Relaxed structures from a DFT study of a Ga vacancy near the interface of Al2SiO5 on GaN(0001)

They can include metastable forms and reference structures, such as a clean host or a free molecule. Learned potentials proposed many of the starting structures, and made any amorphous part.

A periodic cell (Al30Ga74H4N75O76Si15, charge +2, net moment 1 μB), relaxed in r2SCAN:
274
Lattice="11.4785 0 0 -0.4415 11.47 0 0.5053 -0.5656 23.5528" pbc="T T T"
N 3.591 0.952 0.034
N 4.997 6.315 0.02
N 7.253 8.653 0.043
N 0.475 1.699 0.07
N 2.712 4.001 0.116
N 8.072 5.599 0.121
N 10.291 7.874 0.098
N 1.005 10.162 0.054
N 9.392 10.91 0.086
Ga 8.465 0.768 0.481
Ga 5.388 1.524 0.487
Ga 3.656 7.559 0.54
Ga 10.691 3.037 0.648
Ga 7.574 3.775 0.561
Ga 4.522 4.554 0.601
Ga 1.424 5.328 0.644
Ga 9.874 6.035 0.636
Ga 6.71 6.899 0.631
Ga 5.866 9.875 0.55
Ga 2.83 10.58 0.583
Ga 2.251 2.222 0.691
Ga 0.601 8.36 0.668
Ga 8.943 9.123 0.725
Ga -0.315 11.413 0.713
N 8.48 0.743 2.474
N 5.394 1.476 2.476
N 5.864 9.927 2.536
N 0.12 -0.059 2.635
N 2.306 2.223 2.623
N 10.694 3.014 2.604
N 7.588 3.807 2.567
N 4.528 4.553 2.612
N 1.419 5.321 2.609
N 9.784 6.066 2.634
N 6.749 6.93 2.638
N 3.659 7.563 2.596
N 0.578 8.346 2.611
N 2.772 10.631 2.558
N 8.962 9.152 2.657
Ga 6.727 0.24 3.148
Ga 3.647 0.94 3.187
Ga 0.538 1.734 3.245
Ga 8.915 2.517 3.166
Ga 5.826 3.239 3.165
Ga 2.75 4.027 3.195
Ga 11.13 4.797 3.225
Ga 7.984 5.599 3.2
Ga 5.025 6.325 3.18
Ga 1.907 7.078 3.245
Ga 10.281 7.85 3.224
Ga 4.101 9.365 3.161
Ga 1.017 10.137 3.229
Ga 9.371 10.963 3.203
Ga 7.183 8.706 3.285
N 6.743 0.207 5.11
N 8.913 2.523 5.13
N 5.808 3.184 5.128
N 4.153 9.334 5.13
N 9.381 10.944 5.149
N 3.623 0.918 5.15
N 0.534 1.723 5.196
N 2.74 4.014 5.162
N 11.073 4.812 5.179
N 1.943 7.062 5.199
N 10.227 7.86 5.173
N 1.008 10.119 5.181
N 7.712 5.649 5.325
N 5.295 6.241 5.325
Ga 8.863 9.161 5.714
Ga 5.954 9.846 5.685
Ga 11.594 -0.078 5.826
Ga 8.493 0.724 5.781
Ga 5.376 1.405 5.783
Ga 2.308 2.203 5.816
Ga 10.681 3 5.799
Ga 7.529 3.668 5.807
Ga 4.507 4.416 5.813
Ga 1.413 5.286 5.806
Ga 9.769 6.11 5.82
Ga 3.724 7.593 5.833
Ga 0.571 8.351 5.826
Ga 2.783 10.603 5.815
N 6.597 6.365 5.927
N 6.664 6.614 7.347
N 5.832 9.823 7.649
N 8.493 0.664 7.724
N 5.369 1.414 7.722
N 10.684 2.958 7.74
N 7.576 3.667 7.73
N 4.478 4.44 7.735
N 1.421 5.252 7.742
N 9.813 6.021 7.726
N 3.647 7.531 7.744
N 8.911 9.064 7.67
N 11.56 -0.124 7.786
N 2.293 2.17 7.78
N 0.558 8.335 7.769
N 2.748 10.58 7.772
Ga 7.148 8.561 8.235
Ga 6.718 0.16 8.32
Ga 8.06 5.449 8.265
Ga 3.627 0.886 8.421
Ga 0.509 1.67 8.402
Ga 8.939 2.43 8.395
Ga 5.8 3.183 8.395
Ga 2.714 3.963 8.413
Ga 11.145 4.732 8.37
Ga 4.883 6.204 8.368
Ga 1.869 7.032 8.392
Ga 10.263 7.815 8.352
Ga 4.072 9.306 8.408
Ga 9.34 10.845 8.406
Ga 0.987 10.117 8.476
N 6.697 0.18 10.237
N 8.04 5.519 10.174
N 7.111 8.488 10.155
N 8.931 2.455 10.34
N 5.796 3.221 10.32
N 11.145 4.729 10.306
N 4.931 6.216 10.304
N 1.878 7.023 10.311
N 10.287 7.795 10.282
N 4.058 9.264 10.35
N 3.623 0.878 10.383
N 0.482 1.663 10.356
N 2.718 3.976 10.367
N 9.289 10.815 10.38
N 0.968 10.143 10.481
Ga 9.807 6.017 10.837
Ga 5.837 9.828 10.841
Ga 5.391 1.414 10.949
Ga 2.269 2.169 10.897
Ga 7.579 3.761 10.852
Ga 6.697 6.739 10.866
Ga 0.568 8.296 10.943
Ga 8.418 0.67 10.967
Ga 10.682 2.978 10.995
Ga 1.41 5.273 10.979
Ga 8.864 8.976 10.955
Ga 11.467 -0.096 11.054
Ga 4.481 4.468 11.053
Ga 3.624 7.489 11.089
Ga 2.808 10.554 11.127
H 8.808 8.59 12.428
O 6.086 10.245 12.545
O 6.825 6.395 12.644
O 2.218 2.066 12.748
O 7.555 3.813 12.693
O 9.767 5.657 12.671
O 0.969 8.154 12.737
O 8.329 1.05 12.825
O 5.451 1.778 12.797
O 11.07 0.351 12.895
O 11.083 3.138 12.883
O 4.153 4.128 12.91
O 1.159 5.43 12.865
O 3.566 7.013 12.852
O 3.335 10.38 12.878
Al 7.105 2.237 13.415
Al 0.6 1.759 13.524
Al 11.104 4.816 13.503
Al 8.176 5.414 13.505
Al 3.855 2.208 13.607
Al 2.153 6.624 13.788
Al 9.492 0.157 13.89
O 8.141 10.063 14.03
Si 6.451 10.044 14.071
Si 0.549 8.796 14.166
Al 6.332 7.029 14.262
Si 4.28 4.734 14.446
O 10.481 8.838 14.421
O 1.327 10.184 14.414
Si 2.874 10.757 14.37
O 3.451 0.855 14.623
O 8.107 7.012 14.598
O 5.916 8.631 14.617
O 8.806 4.459 14.846
O 5.576 5.562 14.817
Al 8.835 8.6 14.862
O 6.446 -0.288 15.095
O 7.13 2.407 15.082
O 4.087 3.223 15.133
O 2.961 5.499 15.097
O 1.165 7.528 15.069
O 0.78 1.732 15.195
O 11.203 5.251 15.273
O 9.719 0.752 15.457
O 3.553 10.253 15.834
Si 9.77 4.758 16.037
Al 0.108 6.761 16.433
O 8.645 9.19 16.439
Al 5.623 -0.379 16.619
Al 1.085 0.852 16.587
Si 6.697 2.451 16.58
O 5.335 1.524 16.836
Al 3.66 2.407 16.77
O 10.109 3.379 16.878
O 0.77 10.598 16.87
Al 9.512 1.368 17.005
O 1.774 3.521 16.996
Al 2.781 5.051 16.975
O 9.684 6.123 16.95
O 6.629 3.906 17.222
O 2.714 0.989 17.301
O 1.47 6.193 17.425
O 11.166 8.166 17.387
Al 2.668 10.641 17.383
O 7.804 1.632 17.537
Al 11.716 3.262 17.733
O 4.029 3.906 17.744
O 3.9 6.634 17.701
O 6.709 6.803 17.732
O 6.546 10.147 17.736
Si 8.156 9.707 17.835
O 11.314 1.406 17.896
Si 0.397 9.44 17.964
O 9.383 -0.276 18.225
Al 8.432 6.76 18.225
O 2.03 9.07 18.192
O 4.226 10.813 18.194
Al 2.415 7.342 18.449
Si 5.324 6.927 18.529
Al 5.581 4.114 18.593
O 8.433 8.464 18.855
O 11.318 4.129 19.192
Al 5.458 10.091 19.206
O 11.257 10.202 19.214
Al 10.759 0.154 19.26
O 8.824 5.347 19.287
O 4.98 8.327 19.304
Al 7.541 1.75 19.384
O 9.154 2.58 19.504
O 5.394 5.611 19.563
O 6.208 2.85 19.654
Si 9.758 4.131 19.687
O 7.104 0.096 19.947
O 2.091 6.984 20.061
O 10.686 0.923 20.912
O 5.362 10.054 21.086
O 1.757 -0.344 21.318
O 1.422 2.6 21.333
O 10.122 3.861 21.321
O 2.339 4.752 21.335
O 9.403 7.313 21.328
O 7.649 1.969 21.372
O 4.619 2.628 21.444
O 6.371 7.519 21.362
O 2.939 9.059 21.386
O 8.058 9.896 21.354
Al 9.431 2.177 21.525
Si 6.247 2.955 21.515
O 6.711 4.497 21.529
Al 5.688 5.896 21.492
O 0.318 6.062 21.505
Si 2.429 6.381 21.507
O 4.068 6.697 21.537
Al 4.626 8.457 21.511
O 0.235 8.679 21.478
Si 6.765 10.839 21.471
Al 0.468 4.262 21.578
Al 7.949 8.174 21.675
Al 0.834 1.018 21.759
Al 3.06 3.232 21.811
Si 1.53 9.618 21.824
Si 10.887 7.342 21.882
H 4.041 0.386 22.566
H 9.901 10.259 22.62
H 8.536 5.049 22.652
N 7.186 -0.311 23.258
N 9.467 1.981 23.441
N 2.333 6.549 23.403
N 6.322 2.727 23.454
N 11.694 4.209 23.543
N 4.646 8.762 23.514

A periodic cell (Al30Ga74H4N75O76Si15, charge +2, net moment 1 μB), relaxed in r2SCAN:
274
Lattice="11.4785 0 0 -0.4415 11.47 0 0.5053 -0.5656 23.5528" pbc="T T T"
N 3.564 0.916 0.037
N 0.429 1.655 0.071
N 2.656 3.953 0.089
N 8.03 5.555 0.122
N 10.251 7.839 0.092
N 7.206 8.58 0.083
N 0.97 10.133 0.052
N 9.344 10.854 0.117
Ga 8.428 0.721 0.513
Ga 5.362 1.482 0.503
Ga 3.599 7.521 0.51
Ga 10.652 3.002 0.644
Ga 7.538 3.734 0.571
Ga 4.463 4.501 0.572
Ga 1.374 5.289 0.612
Ga 9.84 5.997 0.62
Ga 6.63 6.81 0.629
Ga 5.828 9.818 0.58
Ga 2.796 10.545 0.583
Ga 2.209 2.177 0.679
Ga 0.562 8.328 0.652
Ga -0.36 11.369 0.721
Ga 8.901 9.063 0.755
N 8.444 0.693 2.508
N 5.385 1.429 2.499
N 3.571 7.543 2.539
N 2.261 2.165 2.611
N 10.655 2.973 2.602
N 7.569 3.777 2.579
N 4.457 4.474 2.567
N 1.376 5.283 2.576
N 9.762 6.044 2.616
N 6.612 6.779 2.633
N 0.535 8.332 2.59
N 5.847 9.836 2.591
N 2.748 10.601 2.559
N -0.376 11.361 2.646
N 8.893 9.076 2.698
Ga 6.699 0.165 3.181
Ga 3.624 0.91 3.189
Ga 0.496 1.689 3.244
Ga 8.88 2.479 3.185
Ga 5.799 3.22 3.157
Ga 2.687 3.971 3.175
Ga 11.097 4.758 3.206
Ga 7.974 5.579 3.198
Ga 4.839 6.251 3.2
Ga 1.835 7.045 3.218
Ga 10.266 7.819 3.237
Ga 7.123 8.51 3.231
Ga 4.057 9.315 3.165
Ga 0.99 10.111 3.229
Ga 9.32 10.895 3.227
N 5.798 3.284 5.121
N 2.699 3.972 5.136
N 4.094 9.257 5.134
N 6.723 0.119 5.151
N 3.637 0.91 5.152
N 0.513 1.698 5.195
N 8.868 2.534 5.151
N 11.088 4.766 5.158
N 1.859 7.038 5.165
N 10.323 7.855 5.185
N 1.004 10.129 5.181
N 9.341 10.894 5.179
N 7.919 5.852 5.316
N 7.234 8.257 5.328
Ga 4.453 4.611 5.688
Ga 3.689 7.421 5.708
Ga 11.583 -0.087 5.834
Ga 8.469 0.711 5.806
Ga 5.382 1.455 5.775
Ga 2.305 2.19 5.806
Ga 10.665 2.981 5.798
Ga 7.523 3.789 5.807
Ga 1.403 5.256 5.782
Ga 9.887 6.106 5.818
Ga 0.613 8.357 5.835
Ga 9.026 9.107 5.835
Ga 5.802 9.798 5.821
Ga 2.776 10.589 5.815
N 7.151 6.934 5.924
N 6.925 6.862 7.327
N 8.517 0.701 7.745
N 5.4 1.474 7.713
N 10.71 2.984 7.74
N 7.614 3.752 7.723
N 4.529 4.528 7.655
N 1.458 5.272 7.724
N 9.899 6.061 7.733
N 3.692 7.552 7.672
N 5.849 9.871 7.735
N 11.596 -0.088 7.794
N 2.328 2.204 7.772
N 0.615 8.368 7.781
N 9 9.12 7.758
N 2.78 10.61 7.772
Ga 6.736 0.216 8.341
Ga 8.134 5.526 8.262
Ga 4.907 6.26 8.35
Ga 7.218 8.634 8.298
Ga 3.661 0.921 8.41
Ga 0.544 1.705 8.402
Ga 8.958 2.48 8.388
Ga 5.828 3.257 8.352
Ga 2.768 4.003 8.377
Ga 11.194 4.75 8.376
Ga 1.917 7.05 8.373
Ga 10.333 7.844 8.398
Ga 4.087 9.319 8.412
Ga 9.386 10.902 8.447
Ga 1.022 10.151 8.485
N 8.086 5.57 10.172
N 7.157 8.551 10.21
N 6.729 0.231 10.252
N 8.961 2.5 10.336
N 5.827 3.275 10.287
N 2.767 4.013 10.341
N 11.187 4.759 10.31
N 4.981 6.264 10.283
N 1.927 7.051 10.299
N 10.338 7.826 10.319
N 3.66 0.915 10.373
N 0.519 1.699 10.356
N 4.088 9.293 10.355
N 9.326 10.861 10.414
N 1.005 10.178 10.489
Ga 7.61 3.809 10.838
Ga 5.423 1.47 10.934
Ga 2.307 2.209 10.884
Ga 9.852 6.048 10.851
Ga 6.744 6.788 10.87
Ga 5.864 9.879 10.858
Ga 8.452 0.718 10.976
Ga 10.716 3.01 10.995
Ga 4.522 4.512 11.042
Ga 1.454 5.303 10.968
Ga 0.623 8.327 10.951
Ga 8.915 9.019 10.992
Ga 11.51 -0.058 11.068
Ga 3.664 7.523 11.091
Ga 2.842 10.593 11.126
H 8.88 8.598 12.455
O 6.847 6.411 12.643
O 6.087 10.32 12.56
O 2.255 2.096 12.738
O 7.583 3.846 12.682
O 9.797 5.674 12.681
O 1.029 8.183 12.745
O 8.371 1.095 12.832
O 5.483 1.821 12.784
O 3.604 7.028 12.848
O 11.111 0.383 12.905
O 11.119 3.165 12.885
O 4.184 4.165 12.899
O 1.191 5.46 12.855
O 3.35 10.418 12.881
Al 7.136 2.274 13.409
Al 0.64 1.789 13.525
Al 11.142 4.841 13.501
Al 8.204 5.436 13.509
Al 3.889 2.236 13.594
Al 2.181 6.655 13.78
Al 9.528 0.192 13.893
O 8.17 10.099 14.012
Si 6.48 10.081 14.072
Si 0.582 8.823 14.17
Al 6.358 7.052 14.258
Si 4.299 4.765 14.441
O 10.511 8.866 14.406
O 1.354 10.212 14.428
Si 2.898 10.79 14.375
O 3.491 0.889 14.629
O 8.134 7.037 14.591
O 5.946 8.659 14.595
O 5.591 5.596 14.822
Al 8.862 8.629 14.841
O 8.804 4.477 14.863
O 6.485 -0.272 15.121
O 7.148 2.421 15.078
O 4.114 3.248 15.12
O 2.97 5.512 15.091
O 1.187 7.547 15.067
O 0.823 1.754 15.193
O 11.207 5.274 15.269
O 9.753 0.779 15.465
O 3.575 10.278 15.837
Si 9.781 4.774 16.045
Al 0.114 6.78 16.421
O 8.646 9.225 16.413
Al 5.643 -0.386 16.63
Al 1.1 0.898 16.606
Si 6.719 2.449 16.576
Al 3.712 2.391 16.736
O 5.357 1.52 16.828
O 10.112 3.413 16.916
O 0.785 10.639 16.884
Al 9.519 1.353 17.024
O 1.727 3.552 17.028
Al 2.766 5.046 16.973
O 9.694 6.138 16.959
O 6.638 3.897 17.231
O 2.738 1.015 17.303
O 11.17 8.2 17.347
O 1.462 6.207 17.419
Al 2.677 10.661 17.386
O 7.806 1.613 17.535
O 4.027 3.893 17.718
O 3.889 6.623 17.703
O 6.702 6.795 17.736
O 6.545 10.131 17.739
Al 11.697 3.284 17.794
Si 8.16 9.702 17.822
O 11.312 1.417 17.917
Si 0.405 9.458 17.952
O 9.383 -0.279 18.223
Al 8.426 6.75 18.223
O 2.035 9.079 18.182
O 4.235 10.817 18.203
Al 2.408 7.348 18.445
Si 5.315 6.908 18.528
Al 5.57 4.088 18.588
O 8.446 8.455 18.829
Al 5.457 10.07 19.211
O 11.254 10.197 19.211
Al 10.752 0.145 19.267
O 11.3 4.102 19.293
O 8.8 5.326 19.279
O 4.968 8.31 19.303
Al 7.521 1.711 19.385
O 9.128 2.552 19.502
O 6.182 2.808 19.644
O 5.379 5.586 19.556
Si 9.705 4.104 19.715
O 7.11 0.05 19.959
O 2.042 6.976 20.047
O 10.648 0.894 20.923
O 5.334 10.03 21.093
O 1.724 -0.371 21.317
O 1.382 2.559 21.314
O 2.298 4.719 21.296
O 9.359 7.276 21.331
O 7.614 1.933 21.372
O 4.585 2.607 21.433
O 10.04 3.834 21.351
O 6.33 7.481 21.373
O 2.907 9.039 21.385
O 8.025 9.837 21.388
Al 9.39 2.138 21.547
Si 6.214 2.92 21.51
Al 0.417 4.227 21.513
O 6.678 4.462 21.52
Al 5.64 5.857 21.485
O 0.274 6.033 21.49
Si 2.382 6.349 21.484
O 4.022 6.671 21.51
Al 4.592 8.43 21.507
O 0.196 8.652 21.479
Si 6.743 10.793 21.491
Al 7.906 8.119 21.718
Al 0.797 0.984 21.765
Al 3.015 3.199 21.786
Si 1.495 9.59 21.822
Si 10.847 7.313 21.877
H 4.028 0.351 22.568
H 9.844 10.199 22.65
H 8.496 4.999 22.653
N 7.155 -0.361 23.284
N 2.283 6.514 23.373
N 9.424 1.93 23.458
N 6.287 2.684 23.453
N 11.649 4.167 23.512
N 5.431 5.696 23.537
N 4.613 8.728 23.513

A periodic cell (Al30Ga74H4N75O76Si15, charge +3), relaxed in r2SCAN:
274
Lattice="11.4785 0 0 -0.4415 11.47 0 0.5053 -0.5656 23.5528" pbc="T T T"
N 3.578 0.902 0.023
N 7.233 8.594 0.044
N 0.993 10.12 0.04
N 0.46 1.645 0.051
N 2.686 3.943 0.065
N 8.062 5.53 0.128
N 10.278 7.837 0.067
N 9.375 10.84 0.098
Ga 8.449 0.692 0.485
Ga 5.371 1.461 0.484
Ga 7.549 3.668 0.478
Ga 9.912 5.989 0.523
Ga 3.627 7.518 0.519
Ga 10.684 2.986 0.613
Ga 4.491 4.493 0.557
Ga 1.415 5.276 0.594
Ga 6.647 6.838 0.567
Ga 0.591 8.318 0.636
Ga 5.847 9.811 0.572
Ga 2.818 10.531 0.57
Ga 2.237 2.174 0.664
Ga 8.923 9.054 0.731
Ga -0.331 11.361 0.701
N 8.462 0.661 2.488
N 5.396 1.402 2.483
N 7.585 3.69 2.511
N 4.501 4.464 2.531
N 3.612 7.54 2.519
N 2.762 10.592 2.55
N 2.285 2.168 2.6
N 10.682 2.961 2.582
N 1.422 5.277 2.568
N 9.831 6.024 2.57
N 6.695 6.775 2.58
N 0.56 8.316 2.582
N 5.869 9.815 2.589
N -0.354 11.357 2.631
N 8.917 9.063 2.679
Ga 8.034 5.499 2.75
Ga 8.918 2.433 3.136
Ga 5.799 3.194 3.119
Ga 6.711 0.145 3.166
Ga 3.631 0.898 3.173
Ga 0.527 1.68 3.226
Ga 2.745 3.972 3.171
Ga 11.154 4.737 3.171
Ga 4.91 6.247 3.209
Ga 1.89 7.044 3.217
Ga 10.285 7.814 3.197
Ga 7.15 8.502 3.246
Ga 4.071 9.305 3.168
Ga 1.008 10.103 3.21
Ga 9.347 10.878 3.199
N 6.725 0.134 5.148
N 3.611 0.911 5.145
N 8.926 2.458 5.115
N 5.798 3.198 5.097
N 2.736 3.951 5.144
N 11.137 4.746 5.137
N 4.873 6.251 5.093
N 4.069 9.332 5.15
N 0.521 1.697 5.184
N 1.852 7.063 5.178
N 10.291 7.864 5.162
N 0.991 10.139 5.172
N 9.365 10.887 5.16
N 7.17 8.425 5.35
Ga 4.509 4.551 5.739
Ga 11.587 -0.076 5.83
Ga 8.482 0.643 5.803
Ga 5.346 1.398 5.774
Ga 2.301 2.195 5.804
Ga 10.693 2.969 5.797
Ga 7.484 3.398 5.844
Ga 1.493 5.262 5.78
Ga 3.685 7.522 5.762
Ga 0.62 8.383 5.825
Ga 9.018 9.141 5.844
Ga 5.776 9.847 5.842
Ga 2.755 10.607 5.821
Ga 10.159 6.151 5.869
N 7.239 7.155 5.972
N 7.091 7.083 7.24
N 8.492 0.724 7.745
N 5.368 1.499 7.718
N 10.693 2.997 7.736
N 7.582 3.766 7.685
N 4.489 4.523 7.716
N 1.44 5.288 7.732
N 9.875 6.068 7.715
N 3.637 7.595 7.736
N 11.573 -0.068 7.793
N 2.299 2.207 7.778
N 0.565 8.39 7.777
N 8.975 9.168 7.764
N 5.79 9.934 7.766
N 2.743 10.629 7.787
Ga 8.087 5.553 8.203
Ga 7.176 8.753 8.346
Ga 6.703 0.258 8.366
Ga 3.63 0.932 8.431
Ga 0.525 1.711 8.415
Ga 8.957 2.491 8.406
Ga 5.779 3.269 8.395
Ga 2.716 3.984 8.411
Ga 11.183 4.749 8.393
Ga 1.845 7.082 8.402
Ga 10.288 7.886 8.408
Ga 4.628 6.218 8.513
Ga 4.046 9.355 8.462
Ga 0.991 10.172 8.499
Ga 9.373 10.938 8.464
N 8.037 5.592 10.118
N 7.12 8.586 10.241
N 6.701 0.258 10.271
N 8.931 2.525 10.338
N 5.798 3.291 10.315
N 11.153 4.775 10.312
N 1.881 7.07 10.326
N 10.292 7.842 10.315
N 3.629 0.933 10.393
N 0.487 1.715 10.365
N 2.726 4.027 10.372
N 4.911 6.276 10.371
N 4.052 9.316 10.398
N 9.297 10.884 10.423
N 0.968 10.195 10.498
Ga 7.581 3.836 10.843
Ga 9.809 6.062 10.839
Ga 2.273 2.22 10.913
Ga 6.706 6.81 10.864
Ga 5.824 9.911 10.899
Ga 8.422 0.737 10.996
Ga 5.392 1.482 10.965
Ga 10.688 3.026 11.014
Ga 1.414 5.321 11.005
Ga 0.572 8.347 10.972
Ga 8.883 9.045 11.014
Ga 11.48 -0.04 11.088
Ga 4.481 4.508 11.102
Ga 3.6 7.566 11.162
Ga 2.801 10.615 11.156
H 8.896 8.63 12.476
O 6.834 6.427 12.632
O 6.076 10.385 12.584
O 7.558 3.866 12.683
O 9.765 5.691 12.661
O 8.359 1.117 12.843
O 5.457 1.84 12.805
O 2.227 2.101 12.76
O 0.974 8.201 12.752
O 11.088 0.394 12.918
O 11.091 3.175 12.892
O 4.143 4.165 12.934
O 1.151 5.467 12.884
O 3.561 7.046 12.901
O 3.33 10.412 12.898
Al 7.117 2.291 13.418
Al 0.611 1.801 13.548
Al 11.087 4.85 13.525
Al 8.185 5.45 13.515
Al 3.86 2.237 13.627
Al 2.156 6.632 13.836
Al 9.506 0.197 13.908
O 8.152 10.102 14.03
Si 6.463 10.098 14.091
Si 0.555 8.829 14.188
Al 6.333 7.06 14.253
O 10.488 8.862 14.442
O 1.328 10.219 14.439
Si 2.876 10.785 14.395
Si 4.286 4.758 14.477
O 3.463 0.884 14.641
O 8.107 7.032 14.595
O 5.921 8.668 14.576
O 8.867 4.47 14.821
O 5.586 5.593 14.817
Al 8.837 8.626 14.861
O 6.475 -0.262 15.147
O 7.136 2.444 15.082
O 2.962 5.511 15.128
O 1.173 7.558 15.085
O 0.804 1.772 15.214
O 4.099 3.245 15.151
O 11.219 5.284 15.291
O 9.747 0.783 15.474
O 3.558 10.275 15.851
Si 9.787 4.776 16.053
Al 0.109 6.783 16.441
O 8.619 9.206 16.434
Al 1.085 0.879 16.605
Si 6.702 2.453 16.58
Al 5.624 -0.374 16.651
O 5.338 1.531 16.844
Al 3.676 2.406 16.78
O 10.119 3.421 16.928
O 0.769 10.623 16.89
Al 9.513 1.352 17.035
Al 2.771 5.055 17.012
O 9.671 6.142 16.954
O 1.752 3.542 17.05
O 6.642 3.907 17.227
O 2.717 1.005 17.316
O 1.456 6.207 17.441
O 11.152 8.188 17.375
Al 2.663 10.657 17.402
O 7.797 1.613 17.527
O 3.884 6.621 17.72
O 6.697 6.802 17.729
O 6.529 10.132 17.749
Al 11.709 3.271 17.798
O 4.033 3.902 17.751
Si 8.14 9.7 17.84
O 11.306 1.41 17.916
Si 0.393 9.45 17.966
O 9.371 -0.28 18.229
Al 8.418 6.752 18.227
O 2.025 9.077 18.197
O 4.219 10.821 18.218
Si 5.316 6.913 18.533
Al 2.405 7.351 18.463
Al 5.587 4.095 18.591
O 8.423 8.455 18.853
Al 5.444 10.076 19.22
O 11.245 10.19 19.223
Al 10.75 0.138 19.262
O 11.316 4.089 19.305
O 8.808 5.32 19.276
O 4.964 8.311 19.312
Al 7.534 1.703 19.372
O 9.147 2.539 19.485
O 6.21 2.815 19.639
O 5.403 5.589 19.558
Si 9.71 4.097 19.712
O 7.095 0.055 19.95
O 2.047 6.975 20.065
O 10.674 0.885 20.913
O 5.352 10.026 21.098
O 1.757 -0.382 21.303
O 1.409 2.547 21.28
O 10.044 3.819 21.345
O 2.319 4.715 21.276
O 9.378 7.29 21.308
O 7.638 1.919 21.36
O 4.602 2.599 21.403
O 6.359 7.479 21.356
O 2.937 9.029 21.379
O 8.052 9.867 21.367
Al 9.417 2.116 21.518
Si 6.229 2.91 21.484
Al 0.441 4.213 21.451
O 6.709 4.451 21.519
Al 5.674 5.851 21.471
O 0.254 6.006 21.472
Si 2.428 6.34 21.484
O 4.056 6.662 21.498
Al 4.619 8.422 21.498
O 0.225 8.644 21.458
Si 6.755 10.803 21.48
Al 0.829 0.974 21.741
Al 7.929 8.144 21.67
Al 3.036 3.19 21.762
Si 10.869 7.31 21.843
Si 1.523 9.579 21.807
H 4.037 0.335 22.554
H 9.879 10.187 22.631
H 8.518 4.972 22.655
N 7.174 -0.369 23.277
N 9.458 1.899 23.429
N 6.292 2.659 23.418
N 2.31 6.502 23.36
N 11.695 4.141 23.479
N 5.456 5.691 23.518
N 4.638 8.719 23.501
